First-principles data

Crystal  Symmetry  Method  Result
monoclinic Cr1 Nb2 Se4  C2/m  r2SCAN+rVV10  density 6.70 g/cm³; energy above competing phases 20 meV/atom; cohesive energy 4.98 eV/atom; states at Fermi level 0.32 per eV per atom
monoclinic Bi2 C1 Mg5  C2/c  r2SCAN+rVV10  density 4.97 g/cm³; energy above competing phases 23 meV/atom; cohesive energy 2.91 eV/atom
monoclinic Cl1 Co2 F3  C2/m  r2SCAN+U+rVV10  density 3.91 g/cm³; energy above competing phases 48 meV/atom
triclinic Ca1 Mn1 O4 Se1  P-1  r2SCAN+U  density 4.02 g/cm³; energy above competing phases 113 meV/atom
monoclinic Cr1 P4 Sn3  P21  r2SCAN+rVV10  density 4.78 g/cm³; energy above competing phases 62 meV/atom; cohesive energy 3.69 eV/atom; states at Fermi level 0.25 per eV per atom
Rh2SiSe5  Pbam  r2SCAN+rVV10  density 6.25 g/cm³; energy above competing phases -30 meV/atom; cohesive energy 4.32 eV/atom
rhombohedral Hf1 Mn1 O3  R3c  r2SCAN+U  density 7.76 g/cm³; energy above competing phases 15 meV/atom
triclinic Cu2 Ga2 O5  P-1  r²SCAN  density 6.14 g/cm³; energy above competing phases 47 meV/atom; cohesive energy 4.53 eV/atom
orthorhombic Lu1 Mo2 N6 Sc3  C222  r²SCAN  density 7.28 g/cm³; energy above competing phases 47 meV/atom; cohesive energy 6.29 eV/atom
trigonal Ba1 P2 Ti1  P-3m1  r²SCAN  density 4.41 g/cm³; energy above competing phases 306 meV/atom; cohesive energy 4.35 eV/atom; states at Fermi level 0.21 per eV per atom
SrBi2NiSe5  P4/mbm  r²SCAN  density 6.28 g/cm³; energy above competing phases 226 meV/atom; cohesive energy 3.25 eV/atom; states at Fermi level 0.60 per eV per atom
cubic Mo2 Nb1 Sc1  Fm-3m  r²SCAN  density 7.94 g/cm³; cohesive energy 5.26 eV/atom; states at Fermi level 1.45 per eV per atom